Compound; Symmetry; Case; Method; Remark; Result; expt.
silica; C2; -; HSE06+BSE; -; "ground-state direct-exciton binding energy 1.601 eV; refractive index at λ = 589 nm from the Bethe–Salpeter equation 1.494"; "SiO2 (quartz): refractive index 1.544 (at 589 nm, uniaxial crystal); SiO2 (α-quartz, P3121): exciton binding energy 0.6 eV (single crystal, approximate, absorption edge minus first exciton peak)"
cesium bromide; P6₃/mmc; -; HSE06+BSE; -; "ground-state direct-exciton binding energy 0.902 eV; first bright exciton energy EX 4.492 eV; refractive index at λ = 589 nm from the Bethe–Salpeter equation 1.793"; CsBr (Pm-3m): refractive index 1.66 (mid-IR optics)
potassium fluoride; P6₃/mmc; -; HSE06+BSE; -; "ground-state direct-exciton binding energy 1.884 eV; first bright exciton energy EX 5.416 eV; refractive index at λ = 589 nm from the Bethe–Salpeter equation 1.433"; "KF (Fm-3m): exciton binding energy 0.9 eV (tightly bound (Frenkel) exciton); KF (cubic, Fm-3m): refractive index 1.38 (single crystal, at 300 nm, 298 K)"
K₂GeCl₆; I4/m; -; HSE06+BSE; -; ground-state direct-exciton binding energy 1.370 eV; -
TeF6; Im-3m; at 8 GPa; HSE06+BSE; -; "ground-state direct-exciton binding energy 3.377 eV; first bright exciton energy EX 5.365 eV; refractive index at λ = 589 nm from the Bethe–Salpeter equation 1.502"; -
TiSnO₄; I-4m2; -; HSE06+BSE; -; "ground-state direct-exciton binding energy 0.784 eV; first bright exciton energy EX 3.580 eV; refractive index at λ = 589 nm from the Bethe–Salpeter equation 2.308"; -
TaPO₅; P4/nmm; pressure: 10 GPa; HSE06+BSE; -; "ground-state direct-exciton binding energy 1.139 eV; first bright exciton energy EX 4.977 eV; refractive index at λ = 589 nm from the Bethe–Salpeter equation 2.110"; -
rubidium hexafluorotantalate; Fm-3m; -; HSE06+BSE; -; "ground-state direct-exciton binding energy 4.927 eV; first bright exciton energy EX 4.483 eV; refractive index at λ = 589 nm from the Bethe–Salpeter equation 1.394"; -
NaBa₄B₃N₆; Im-3m; -; HSE06+BSE; -; "ground-state direct-exciton binding energy 0.542 eV; refractive index at λ = 589 nm from the Bethe–Salpeter equation 2.176"; -
Sr₂Si₃GeO₁₀; P-1; -; HSE06+BSE; -; "ground-state direct-exciton binding energy 0.924 eV; refractive index at λ = 589 nm from the Bethe–Salpeter equation 1.876"; -
NaSbTi₂O₆; C2/m; -; HSE06+BSE; -; "ground-state direct-exciton binding energy 0.468 eV; first bright exciton energy EX 2.672 eV; refractive index at λ = 589 nm from the Bethe–Salpeter equation 2.529"; -
KB₂BiO₆; R-3; -; HSE06+BSE; -; "ground-state direct-exciton binding energy 1.414 eV; first bright exciton energy EX 2.515 eV"; -
Sr₂InTaO₆; Fm-3m; -; G0W0+BSE; -; "ground-state direct-exciton binding energy 1.218 eV; first bright exciton energy EX 5.417 eV; refractive index at λ = 589 nm from the Bethe–Salpeter equation 2.052"; -
lithium magnesium borate; P-1; constrained to the LiCdBO₃ lattice; HSE06+BSE; -; "ground-state direct-exciton binding energy 1.025 eV; refractive index at λ = 589 nm from the Bethe–Salpeter equation 1.693"; -
wolframite-type GaTaO4; P2/c; -; HSE06+BSE; -; "ground-state direct-exciton binding energy 0.696 eV; first bright exciton energy EX 4.853 eV; refractive index at λ = 589 nm from the Bethe–Salpeter equation 2.173"; -
wurtzite beryllium oxide; P6₃mc; [11-20], [0001] shear strain component = +1.8%; HSE06+BSE; -; "ground-state direct-exciton binding energy 0.659 eV; first bright exciton energy EX 8.838 eV; refractive index at λ = 589 nm from the Bethe–Salpeter equation 1.792"; "unstrained BeO (P63mc): refractive index 1.724 (at 589 nm); unstrained BeO (wurtzite, P63mc): exciton binding energy 175 meV"
Ca₂AuO₂Cl; R-3m; constrained to the Ca₂AuO₂Br lattice; HSE06+BSE; -; "ground-state direct-exciton binding energy 1.110 eV; first bright exciton energy EX 3.333 eV; refractive index at λ = 589 nm from the Bethe–Salpeter equation 2.136"; -
Sc₂PbTiO₆; R3; +2.4% (0001) biaxial strain; HSE06+BSE; -; "ground-state direct-exciton binding energy 0.632 eV; first bright exciton energy EX 3.284 eV; refractive index at λ = 589 nm from the Bethe–Salpeter equation 2.471"; -
lanthanum yttrium oxide; P3m1; -2.25% biaxial strain in (0001), no Poisson relaxation; HSE06+BSE; doubtful; "ground-state direct-exciton binding energy 0.645 eV; first bright exciton energy EX 5.377 eV; refractive index at λ = 589 nm from the Bethe–Salpeter equation 2.200"; -
Mg₂YNbO₆; R3; -; HSE06+BSE; -; "ground-state direct-exciton binding energy 1.152 eV; first bright exciton energy EX 4.288 eV; refractive index at λ = 589 nm from the Bethe–Salpeter equation 2.131"; -
H2HgF4; C2/m; at 1.5 GPa; G0W0+BSE; -; "ground-state direct-exciton binding energy 1.778 eV; refractive index at λ = 589 nm from the Bethe–Salpeter equation 1.518"; -
rubidium tellurite; P321; -; HSE06+BSE; -; "ground-state direct-exciton binding energy 1.818 eV; first bright exciton energy EX 3.416 eV; refractive index at λ = 589 nm from the Bethe–Salpeter equation 1.825"; -
ZnHOF; R3m; input geometry with Cm symmetry; G0W0+BSE; -; "ground-state direct-exciton binding energy 0.725 eV; first bright exciton energy EX 5.466 eV; refractive index at λ = 589 nm from the Bethe–Salpeter equation 1.611"; -
Cs₂GeCl₄Br₂; I4/mmm; -; HSE06+BSE; -; "ground-state direct-exciton binding energy 1.517 eV; first bright exciton energy EX 2.246 eV"; -
lithium metasilicate; Cc; -; HSE06+BSE; -; "ground-state direct-exciton binding energy 1.291 eV; first bright exciton energy EX 5.985 eV; refractive index at λ = 589 nm from the Bethe–Salpeter equation 1.678"; Li2SiO3 (amorphous): refractive index 1.559 (at 589 nm)
BaMnWO₆; P312; +2% [11-20] uniaxial strain; G0W0+BSE; -; ground-state direct-exciton binding energy 1.415 eV; -
Sr₃Ti₂SnO₉; P-3m1; -; G0W0+BSE; -; "ground-state direct-exciton binding energy 0.587 eV; first bright exciton energy EX 4.060 eV; refractive index at λ = 589 nm from the Bethe–Salpeter equation 2.273"; -
NaSrInF₆; P312; pressure: 5 GPa; HSE06+BSE; -; "ground-state direct-exciton binding energy 2.106 eV; first bright exciton energy EX 5.952 eV; refractive index at λ = 589 nm from the Bethe–Salpeter equation 1.524"; -
Li₃MoO₃F₃; R3; pressure: 1.5 GPa; HSE06+BSE; -; "ground-state direct-exciton binding energy 2.924 eV; first bright exciton energy EX 4.129 eV; refractive index at λ = 589 nm from the Bethe–Salpeter equation 1.808"; -
Ag₂ScF₅; Immm; pressure: 6 GPa; HSE06+BSE; -; ground-state direct-exciton binding energy 1.388 eV; -
aluminum niobate; I4₁md; [001], [100] shear strain component = +0.75%; HSE06+BSE; -; "ground-state direct-exciton binding energy 0.614 eV; refractive index at λ = 589 nm from the Bethe–Salpeter equation 2.276"; -
hafnium oxide; Pca2₁; -; HSE06+BSE; -; "ground-state direct-exciton binding energy 0.583 eV; first bright exciton energy EX 5.676 eV; refractive index at λ = 589 nm from the Bethe–Salpeter equation 2.254"; HfO2 (phase not stated): refractive index 1.95 (infrared)